Calculations on interstitial C in 4H-SiC (P63mc) (in its lowest form at each charge) with DD-r²SCAN (remark: not checked against measurements) yield a (2+/+) thermodynamic transition level above the valence band edge of 1.03 eV, a rate of change with pressure of ET − EV for the (+2/+1) level of 5 meV/GPa and a pressure coefficient of EC − ε(+2/+1) of -2 meV/GPa. Calculations on the C_O defect in monoclinic HfO2 (on the O site with 3 Hf neighbours at a mean 2.08 Å, net spin 0 μB at charge +2 and 1 μB at charge +1, in a metastable form at charge +2) with DFT-r2SCAN (remark: one charge is never the lowest (negative U); the spin is unsure; a lower electronic state was found; this method missed its lab check) yield a (2+/+) thermodynamic transition level above the valence band edge of 1.92 eV and a (2+/+) thermodynamic transition level below the conduction band edge of 2.67 eV. With DFT-HSE06, we obtain for Al on Mo's site in 3R-MoS2 (R3m) (remark: the carriers may be the host's own; not checked against measurements) a (0/-) thermodynamic transition level above the valence band edge of 0.25 eV, a (0/-) thermodynamic transition level below the conduction band edge of 1.09 eV, a (-/2-) thermodynamic transition level above the valence band edge of 0.72 eV and a (-/2-) thermodynamic transition level below the conduction band edge of 0.61 eV. With DFT-HSE06, we obtain for the Mo_Zr defect in tetragonal ZrO2 (remark: less sure for a partly filled d or f shell; the host's gap may be too narrow) a (2+/+) thermodynamic transition level above the valence band edge of 2.78 eV, a (2+/+) thermodynamic transition level below the conduction band edge of 2.96 eV, a (+/0) thermodynamic transition level above the valence band edge of 3.07 eV, a (+/0) thermodynamic transition level below the conduction band edge of 2.67 eV, a (0/-) thermodynamic transition level above the valence band edge of 4.88 eV and a (0/-) thermodynamic transition level below the conduction band edge of 0.86 eV. With DD-RSH-CAM, we obtain for the Ta_Si defect in alpha-Si3N4 (on the 6c site with 4 N neighbours at a mean 1.74 Å) (remark: spin-orbit coupling matters here, and is left out; less sure for a partly filled d or f shell; this method missed its lab check) a (+/0) thermodynamic transition level above the valence band edge of 4.02 eV, a (+/0) thermodynamic transition level below the conduction band edge of 3.23 eV, a (0/-) thermodynamic transition level above the valence band edge of 5.09 eV, a (0/-) thermodynamic transition level below the conduction band edge of 2.16 eV, a (-/3-) thermodynamic transition level above the valence band edge of 6.14 eV and a (-/3-) thermodynamic transition level below the conduction band edge of 1.11 eV. With DD-r²SCAN, we obtain for Pt_Si-Na_i in c-Si (net spin 1 μB at charge +2 and 0 μB at charge +1) (remark: the spin is unsure; the pair isn't bound at some charges) a (2+/+) thermodynamic transition level above the valence band edge of 0.03 eV and a (2+/+) thermodynamic transition level below the conduction band edge of 1.12 eV. With rev-vdW-DF2, we obtain for free-standing 2H-WSe2 monolayer with an B interstitial inside the layer (remark: the same atoms are lower as another defect; such values missed their lab check) a (+/0) thermodynamic transition level above the valence band edge of 0.48 eV, a (+/0) thermodynamic transition level below the conduction band edge of 1.12 eV, an ε(+1/0) − E_vac of -4.83 eV, a (0/-) thermodynamic transition level above the valence band edge of 1.04 eV, a (0/-) thermodynamic transition level below the conduction band edge of 0.56 eV and an ε(0/-1) − E_vac of -4.27 eV. Calculations on C on O's site in β-Ga2O3 (C2/m) (in its lowest form at each charge) with DD-r²SCAN (remark: not checked against measurements) yield a (0/-) thermodynamic transition level above the valence band edge of 4.20 eV, a rate of change with pressure of ET − EV for the (0/-1) level of 1 meV/GPa and a pressure coefficient of EC − ε(0/-1) of 44 meV/GPa.